Compound, System, Functional, Remark, Result
pair of neutral Ca and Nb atoms in vacuum, "pair energy minus the sum of the isolated-atom energies, lowest state found", scalar-relativistic ωB97M-V, not checked against measurements, potential energy of interaction with the atoms 0.25 Å apart 8724.8 eV; potential energy of interaction with the atoms 0.3 Å apart 5769.3 eV; potential energy of interaction with the atoms 0.35 Å apart 3999.3 eV; potential energy of interaction with the atoms 0.4 Å apart 2760.1 eV; potential energy of interaction with the atoms 0.45 Å apart 1971.0 eV; potential energy of interaction with the atoms 0.5 Å apart 1454.2 eV
an isolated pair of neutral Ti and Hg atoms, "lowest electronic state found, relative to the separate atoms", scalar-relativistic PBE0, not checked against measurements, potential energy of interaction with the atoms 2.2 Å apart 1.174 eV; potential energy of interaction with the atoms 2.4 Å apart 0.260 eV; potential energy of interaction with the atoms 2.6 Å apart -0.116 eV
an isolated pair of neutral C and Tl atoms, "lowest electronic state found, relative to the separate atoms", scalar-relativistic LDA, "not checked against measurements; lacks spin-orbit coupling, which matters here", potential energy of interaction with the atoms 0.8 Å apart 150.4 eV; potential energy of interaction with the atoms 0.9 Å apart 91.30 eV; potential energy of interaction with the atoms 1 Å apart 56.16 eV; potential energy of interaction with the atoms 1.1 Å apart 34.42 eV; potential energy of interaction with the atoms 1.2 Å apart 20.63 eV; potential energy of interaction with the atoms 1.3 Å apart 11.78 eV
pair of neutral Na and As atoms in vacuum, "pair energy minus the sum of the isolated-atom energies, lowest state found", scalar-relativistic LDA, not checked against measurements, potential energy of interaction with the atoms 1.8 Å apart 2.321 eV; potential energy of interaction with the atoms 2 Å apart 0.318 eV; potential energy of interaction with the atoms 2.2 Å apart -0.898 eV; potential energy of interaction with the atoms 2.4 Å apart -1.464 eV
pair of neutral Mg and Co atoms in vacuum, "pair energy minus the sum of the isolated-atom energies, lowest state found", scalar-relativistic CCSD(T), not checked against measurements, potential energy of interaction with the atoms 1 Å apart 53.10 eV; potential energy of interaction with the atoms 1.2 Å apart 21.64 eV; potential energy of interaction with the atoms 1.3 Å apart 14.57 eV; potential energy of interaction with the atoms 1.4 Å apart 10.16 eV; potential energy of interaction with the atoms 1.6 Å apart 5.002 eV; potential energy of interaction with the atoms 1.8 Å apart 2.277 eV
pair of neutral Re and Pt atoms in vacuum, "pair energy minus the sum of the isolated-atom energies, lowest state found", scalar-relativistic Hartree-Fock, "not checked against measurements; lacks spin-orbit coupling, which matters here", potential energy of interaction with the atoms 1.8 Å apart 7.465 eV; potential energy of interaction with the atoms 2 Å apart 2.465 eV; potential energy of interaction with the atoms 2.2 Å apart 0.506 eV
pair of neutral Mo and In atoms in vacuum, "pair energy minus the sum of the isolated-atom energies, lowest state found", scalar-relativistic r2SCAN, not checked against measurements, potential energy of interaction with the atoms 0.8 Å apart 586.3 eV; potential energy of interaction with the atoms 0.9 Å apart 358.0 eV; potential energy of interaction with the atoms 1 Å apart 228.2 eV; potential energy of interaction with the atoms 1.1 Å apart 150.3 eV; potential energy of interaction with the atoms 1.2 Å apart 101.0 eV; potential energy of interaction with the atoms 1.3 Å apart 68.30 eV
an isolated pair of neutral Se and Nb atoms, "lowest electronic state found, relative to the separate atoms", scalar-relativistic r2SCAN, not checked against measurements, potential energy of interaction with the atoms 0.3 Å apart 8803.4 eV; potential energy of interaction with the atoms 0.35 Å apart 5904.9 eV; potential energy of interaction with the atoms 0.4 Å apart 4094.6 eV; potential energy of interaction with the atoms 0.45 Å apart 2961.6 eV; potential energy of interaction with the atoms 0.5 Å apart 2174.1 eV; potential energy of interaction with the atoms 0.6 Å apart 1150.7 eV
pair of neutral Rh and Ta atoms in vacuum, "pair energy minus the sum of the isolated-atom energies, lowest state found", scalar-relativistic Hartree-Fock, "not checked against measurements; lacks spin-orbit coupling, which matters here", potential energy of interaction with the atoms 1.8 Å apart 3.481 eV; potential energy of interaction with the atoms 2 Å apart 1.377 eV
pair of neutral F and Ni atoms in vacuum, "pair energy minus the sum of the isolated-atom energies, lowest state found", scalar-relativistic ωB97M-V, not checked against measurements, potential energy of interaction with the atoms 0.125 Å apart 12020.1 eV; potential energy of interaction with the atoms 0.15 Å apart 8659.5 eV; potential energy of interaction with the atoms 0.2 Å apart 4904.4 eV; potential energy of interaction with the atoms 0.25 Å apart 3056.7 eV; potential energy of interaction with the atoms 0.3 Å apart 2052.1 eV; potential energy of interaction with the atoms 0.35 Å apart 1418.8 eV
pair of neutral F and Ba atoms in vacuum, "pair energy minus the sum of the isolated-atom energies, lowest state found", scalar-relativistic Hartree-Fock, not checked against measurements, potential energy of interaction with the atoms 1.1 Å apart 45.49 eV; potential energy of interaction with the atoms 1.2 Å apart 26.86 eV; potential energy of interaction with the atoms 1.3 Å apart 15.53 eV; potential energy of interaction with the atoms 1.4 Å apart 8.431 eV; potential energy of interaction with the atoms 1.5 Å apart 3.815 eV; potential energy of interaction with the atoms 1.6 Å apart 0.726 eV
pair of neutral F and Si atoms in vacuum, "pair energy minus the sum of the isolated-atom energies, lowest state found", scalar-relativistic r2SCAN, not checked against measurements, potential energy of interaction with the atoms 0.1 Å apart 9480.8 eV; potential energy of interaction with the atoms 0.125 Å apart 6659.6 eV; potential energy of interaction with the atoms 0.15 Å apart 4926.5 eV; potential energy of interaction with the atoms 0.2 Å apart 2962.7 eV; potential energy of interaction with the atoms 0.25 Å apart 1894.9 eV; potential energy of interaction with the atoms 0.3 Å apart 1255.6 eV
pair of neutral B and Ni atoms in vacuum, "pair energy minus the sum of the isolated-atom energies, lowest state found", scalar-relativistic LDA, not checked against measurements, potential energy of interaction with the atoms 1.4 Å apart -4.167 eV
pair of neutral Be and Ar atoms in vacuum, "pair energy minus the sum of the isolated-atom energies, lowest state found", scalar-relativistic PBE0, not checked against measurements, potential energy of interaction with the atoms 3.5 Å apart 0.018 eV
pair of neutral Mg and Ar atoms in vacuum, "pair energy minus the sum of the isolated-atom energies, lowest state found", scalar-relativistic MP2, not checked against measurements, potential energy of interaction with the atoms 0.9 Å apart 94.58 eV; potential energy of interaction with the atoms 1 Å apart 67.83 eV; potential energy of interaction with the atoms 1.1 Å apart 48.42 eV; potential energy of interaction with the atoms 1.2 Å apart 33.87 eV; potential energy of interaction with the atoms 1.3 Å apart 23.34 eV; potential energy of interaction with the atoms 1.4 Å apart 16.01 eV
an isolated pair of neutral Se and Ru atoms, "lowest electronic state found, relative to the separate atoms", scalar-relativistic MP2, "not checked against measurements; far from CCSD(T), as second order isn't enough", potential energy of interaction with the atoms 1.5 Å apart 11.17 eV; potential energy of interaction with the atoms 1.6 Å apart 4.786 eV